Task: estimate the GW (G0W0 from PBE) result for orthorhombic Ca2Si.
Answer: theoretical band gap 0.61 eV
In the lab, it shows a band gap of 0.9 eV (298 K, from conductivity slope or optical absorption edge, not stated which).

Q: What does SevenNet-0+D3(BJ) (machine-learned potential) give for W4Se5Te3 (P3m1, #156) (-1.5% uniaxial strain along [1-100])?
A: The energy relative to the unstrained cell is 1.180 meV/atom and the uniaxial stress, positive in tension is -1.155 GPa.

Task: estimate the PW91 result for Fe3In2 (R-3m).
Answer: density of states within about 0.2 eV of the Fermi level 0.931 states/eV per atom, spin polarisation near the Fermi level -49.43 % and largest spin moment on one atom 2.203 μB

Q: What does PBEsol give for Al2Ga4P3As3 (P3m1, #156)?
A: The theoretical band gap is 0.76 eV.

Task: estimate the revPBE+D3(BJ) result for AlGa4P5 (Imm2, #44).
Answer: hole mass (harmonic mean over directions) 0.238 m_e

Q: What does PBEsol give for AlCuNb2 (Pmmm, #47) (+1% biaxial strain in the (001) plane)?
A: The volume is 15.6 Å³/atom.

Task: estimate the PET-MAD-S 1.6 (machine-learned potential) result for Cs2NaYCl6 (Fm-3m).
Answer: longitudinal speed of sound in a polycrystal 3.450 km/s, transverse speed of sound in a polycrystal 1.995 km/s and elastic Debye temperature 209.8 K

Q: What does MACE-MPA-0+D3(BJ) (machine-learned potential) give for Ta2LuYO8 (P2, #3)?
A: The shear modulus (Hill average) is 62.66 GPa, the Young's modulus (Hill average) is 162.8 GPa, the Poisson's ratio (Hill average) is 0.299, the longitudinal speed of sound in a polycrystal is 5.040 km/s, the transverse speed of sound in a polycrystal is 2.698 km/s and the elastic Debye temperature is 390.6 K.